Simulation summary

AM05 predicts that MgCuAs in #156 has a density of states within about 0.2 eV of the Fermi energy of 0.124 states/eV per atom.
HSEsol gives Au6CuAl2(010) surface in #69 (11.2 Å thick layer) a density of states within about 0.2 eV of the Fermi energy of 0.245 states/eV per atom.
r2SCAN meta-GGA predicts that the (010) surface of Ti2VSi3 in Amm2 (9.3 Å film) has a density of states within about 0.2 eV of the Fermi energy of 0.692 states/eV per atom.
HISS predicts that Nb3Cr(110) surface in #225 (9.0 Å thick layer) has a density of states within about 0.2 eV of the Fermi energy of 0.910 states/eV per atom.
HSE06 hybrid DFT gives SrScP in #129 a density of states within about 0.2 eV of the Fermi energy of 0.555 states/eV per atom.
r2SCAN meta-GGA predicts that La5Se4S(110) surface in #139 (6.0 Å thick layer) has a density of states within about 0.2 eV of the Fermi energy of 0.439 states/eV per atom.
HSE06 hybrid DFT gives Pt3Cu4(101) surface in #139 (8.2 Å thick layer) a density of states within about 0.2 eV of the Fermi energy of 0.435 states/eV per atom.
rev-vdW-DF2 predicts that Rh2AgZn3 in #65 has a density of states within about 0.2 eV of the Fermi energy of 0.165 states/eV per atom.
DFT (PBEsol) gives Zr3Au3Cu2(10-10) surface in #189 (5.9 Å thick layer) a density of states within about 0.2 eV of the Fermi energy of 1.424 states/eV per atom.
HSE06 hybrid DFT gives tungsten diarsenide(010) surface in #36 (5.9 Å thick layer) a density of states within about 0.2 eV of the Fermi energy of 0.459 states/eV per atom.
DFT-LDA predicts that HfVAu4(101) surface in #123 (12.8 Å thick layer) has a density of states within about 0.2 eV of the Fermi energy of 0.928 states/eV per atom, a degree of spin polarisation around E_F of 39.49 % and a maximum spin magnetic moment on a single atom of 2.316 μB.
MS-PBEl predicts that Pt3In8Ga(111) surface in #221 (11.1 Å thick layer) (remark: doubtful) has a density of states within about 0.2 eV of the Fermi energy of 0.428 states/eV per atom.
HSEsol+SOC gives NbRh2Al3(110) surface in #123 (6.2 Å thick layer) a density of states within about 0.2 eV of the Fermi energy of 0.494 states/eV per atom.
DFT (PBEsol) predicts that HfZr2TiN2(010) surface in #38 (11.4 Å thick layer) has a density of states within about 0.2 eV of the Fermi energy of 0.819 states/eV per atom.
HSE06 hybrid DFT gives the (101) surface of BaCaZn in P4/nmm (11.1 Å film) (remark: doubtful) a density of states within about 0.2 eV of the Fermi energy of 0.968 states/eV per atom.
HSE06 hybrid DFT gives CaNi2Cu4 in #139 a density of states within about 0.2 eV of the Fermi energy of 0.320 states/eV per atom.
r2SCAN meta-GGA predicts that TbPo in #225 has a density of states within about 0.2 eV of the Fermi energy of 3.271 states/eV per atom, a ⟨v_F⟩ of 1.151 10⁵ m/s, a degree of spin polarisation around E_F of -82.62 % and a maximum spin magnetic moment on a single atom of 5.586 μB.
TM predicts that ZrTiCu(100) surface in #129 (7.6 Å thick layer) has a density of states within about 0.2 eV of the Fermi energy of 1.169 states/eV per atom.
r²SCAN-L predicts that Zr2Ta2Rh in #139 has a density of states within about 0.2 eV of the Fermi energy of 0.999 states/eV per atom.
DFT-LDA predicts that the (10-10) surface of Y3NiSn5 in P-62m (6.6 Å film) has a density of states within about 0.2 eV of the Fermi energy of 0.556 states/eV per atom.
HSE06 hybrid DFT predicts that a (0001) slab of Mg4PdZn2 (approximately 7 Å thick, indexed in the ordered unit cell, with Li on the outermost Mg sites) has a density of states within about 0.2 eV of the Fermi energy of 0.421 states/eV per atom.
HSE06 hybrid DFT predicts that PtNi3Al4 in I4/mmm has a density of states within about 0.2 eV of the Fermi energy of 0.307 states/eV per atom.
rev-vdW-DF2 gives the (0001) surface of TiTa6Nb2 in P-3m1 (17.0 Å film) a density of states within about 0.2 eV of the Fermi energy of 1.523 states/eV per atom.
HSE12 predicts that Ti2Ni2CuAl5(100) surface in #127 (17.4 Å thick layer) has a density of states within about 0.2 eV of the Fermi energy of 0.253 states/eV per atom.